{"compound": "amorphous SiO2 with 4.1 OH per nm²", "system": "reaction O-H* + SiMe3(NMe2) → O-SiMe2(NMe2)* + CH4 (first ligand exchange), 1.45 nm² cell", "method": "HSE06-D3(BJ)//r2SCAN+rVV10", "remark": "r2SCAN+rVV10 missed its lab check on barriers; a higher saddle may lie on the way; a lower path may exist; one patch of a glass that a learned potential made", "activation energy from the adsorbed state [eV]": 1.91, "energy of the transition state above the separated reactants [eV]": 0.80, "E_b,rev referenced to the adsorbed products [eV]": 2.91, "overall reaction barrier, maximum energy rise from any state to a subsequent state, including product desorption [eV]": 1.91}
{"compound": "amorphous InGaZnO4", "system": "O atom (bonded to 1 In, 1 Ga and 1 Zn; 2.78 Å from the defect) at interstitial H (charge -1; as a hydroxyl; nearest metals Ga at 2.2 Å, Ga at 2.5 Å, Ga at 2.7 Å, Zn at 2.8 Å and In at 3.0 Å)", "method": "LAK on r2SCAN geometries", "remark": "such values missed their lab check; a learned potential made the glass; metals trap two of the electrons, and in HSE06 such forms are almost never as stable as charge +1; includes a lasting rearrangement of the glass; the sign means little, as η is near 1", "¹⁷O quadrupole coupling C_Q (eQV_zz/h) [MHz]": -3.69}